DFT results

With r2SCAN, we obtain for a neutral Fe-on-Al antisite (14-fold site) in ThFe4Al8 (C2/m) (26-atom cell) a DOS within ~0.4 eV of EF of 0.508 states/eV per atom, a spin polarisation near the Fermi level of -36.14 %, a total spin magnetic moment of the cell of 17.76 μB and a maximum local spin moment of 2.856 μB.
Calculations on neutral V_Ge in ZnGeN2 (R3m) ((0001) biaxial strain ε = -0.8% (indexed on the ordered crystal's axes), 28 atoms per cell) with PBE0 (remark: doubtful: the moment doesn't fit the electron count, so bands are partly filled on this k-mesh) yield a computed widest DOS gap near the Fermi level EF of 1.378 eV, a computed E_LUMO − E_HOMO of 0.000 eV, a total spin magnetic moment of the cell of 1.25 μB and a maximum local spin moment of 0.930 μB. Experiment gives undoped ZnGeN2 (orthorhombic, Pna21) a band gap of 3.3 eV.
With PBE, we obtain for the SnPbS2(10-10) surface (R-3m) (thickness t = 7.3 Å) an ionization energy of 5.0 eV.
Calculations on the zinc-blende CdSe(110) surface (thickness t = 8.8 Å) with revPBE yield an ionization energy of 5.7 eV. As measured, CdSe (wurtzite, P63mc) has an ionisation energy of 6.62 eV ((110) face, photothreshold).
With PET-MAD-S 1.6 (machine-learned potential), we obtain for the (111) surface of Mg3P2 (Pn-3m) (10.4 Å film) a surface energy γ of 0.5 J/m^2.
Calculations on Zn_Al (3-fold site) in Al2NP (P3m1) (sublattice concentration 1/18) with PBE yield a length of lattice vector a of 3.468 angstrom, a lattice constant c of 5.861 angstrom, a mean distance between the dopant and its 3 nearest neighbours of 2.271 angstrom and a per-atom volume change ΔV/V0 of 0.072 %.
With PBE, we obtain for InAlGa2Y2N6 (P1) a length of lattice vector a of 5.377 angstrom, a b of 6.004 angstrom and a lattice constant c of 6.020 angstrom.
With PBEsol, we obtain for wurtzite ZnSe a computed lowest direct bandgap of 1.087 eV. As measured, it has a band gap of 2.8 eV (wurtzite, 0 K, direct).
Calculations on a free-standing 2D crystal of TiOBr (Pmmn) (thickness 1 layer) with rev-vdW-DF2 (remark: doubtful) yield a cleavage energy Ecl of 0.2 J/m^2.
Calculations on ZrTi5O6 (P-6) with PBEsol (remark: doubtful: it includes the strain energy of another functional's geometry) yield a formation energy from the elements of -2.9 eV atom⁻¹.
With HSE06@PBE, we obtain for the Al3As2Sb(100) surface (Imm2) (thickness t = 6.2 Å) a CBM depth below vacuum of 4.9 eV.
Calculations on a free-standing 2D crystal of Bi2SnTe4 with r2SCAN yield a CBM depth below vacuum of 4.2 eV.
Calculations on B_C (next to 3 Ta and 3 Ti) in TiTa2C3 (P-3m1) (sublattice concentration 1/12) with PBE yield a substitutional energy of 0.4 eV.
With r2SCAN, we obtain for the Al3Ir(111) surface (Pm-3m) (thickness t = 11.1 Å) (remark: doubtful: the k-mesh, or the interpolation on it, may be too coarse) a DOS within ~0.2 eV of EF of 0.338 states/eV per atom.
Calculations on Sr3ZrTi2O9 (P-3m1) with rigid-ion Morse (force field) yield an average volume per atom of 13 Å^3/atom.
Calculations on the (10-10) facet of zincite (ZnO) (thickness t = 5.7 Å) with PBE yield a nearest-neighbor distance averaged over all atoms of 1.896 angstrom, an extent of the slab's atomic coordinates along the surface normal of 3.840 angstrom and a minimum interatomic distance of 1.873 angstrom.
Calculations on C_N (next to 3 Al and 1 Ga) in Al2Ga3InN6 (Cm) (sublattice concentration 1/18) with r2SCAN+D4 yield a total spin magnetic moment of the cell of 1 μB and a maximum local spin moment of 0.348 μB.
Calculations on P_Si (next to 3 C) in CSi3 (R3m) (sublattice concentration 1/21) with PET-OMAD-S (machine-learned potential) yield a substitutional energy of 1.5 eV.
With PBE, we obtain for neutral Y_Au in AgAu4Y (F-43m) (24 atoms per supercell) a DOS within ~0.4 eV of EF of 0.420 states/eV per atom.
Calculations on the PtRuMn2P2(100) surface (Pmn21) (thickness t = 5.4 Å) with PBEsol yield a nearest-neighbor distance averaged over all atoms of 2.330 angstrom, an extent of the slab's atomic coordinates along the surface normal of 4.218 angstrom and a minimum interatomic distance of 2.243 angstrom.
With r2SCAN, we obtain for the MoHfO5(010) surface (Cm) (thickness t = 9.6 Å) a nearest-neighbor distance averaged over all atoms of 1.855 angstrom, an extent of the slab's atomic coordinates along the surface normal of 9.684 angstrom and a minimum interatomic distance of 1.682 angstrom.
Calculations on a free-standing 2D crystal of 2H-WS2 (4 layers thick) with rev-vdW-DF2 yield a cleavage energy Ecl of 0.4 J/m^2.
Calculations on the CdCaS2O8(010) surface (Amm2) (thickness t = 3.5 Å) with vdW-DF2 (remark: doubtful: it includes the strain energy of another functional's geometry) yield a surface energy γ of 0.5 J/m^2.
Calculations on a free-standing 2D crystal of Ga5InTe5Se (Cm) (thickness 1 layer) with LDA (remark: doubtful) yield a CBM depth below vacuum of 4.0 eV.
With PBE, we obtain for neutral P_Se (4-fold site) in NaPSe2 (C2/m) (vs. pure elements, 32 atoms/cell) an E_f of 1.0 eV.
With PBE+D3(BJ), we obtain for neutral Se_i in ordered MoS1.5Se0.5 (P3m1) (vs. pure elements, 24 atoms/cell) an E_f of 3.4 eV.
Calculations on Nb_Sc in TaScB4 (Pmmm) (sublattice concentration 1/4) with PBEsol yield a substitutional energy of 0.8 eV.
Calculations on neutral V_Al in ordered AlP0.5As0.5 (P-4m2) (32 atoms per supercell) with PBEsol (remark: doubtful: the moment doesn't fit the electron count, so bands are partly filled on this k-mesh) yield a total spin magnetic moment of the cell of 1.667 μB and a maximum local spin moment of 0.162 μB.
With PBEsol, we obtain for neutral V_Zn (site 1 of 2) in ordered Mg0.5Zn0.5O (C2/m) (24 atoms per supercell) a total spin magnetic moment of the cell of 1.949 μB and a maximum local spin moment of 0.188 μB.
With LDA, we obtain for GaAl2In5Te8 (C2) an electron band mass of 0.33 m₀.
With PET-OMat-S (machine-learned potential), we obtain for HgCdCs2Cl6 (Fm-3m) a maximum zone-centre phonon frequency ω_max of the modelled cell of 254.9 cm⁻¹.
Calculations on ordered Na0.75Li0.25H (Pm-3m) with PBEsol+D3(BJ) yield a formation energy from the elements of -0.3 eV atom⁻¹.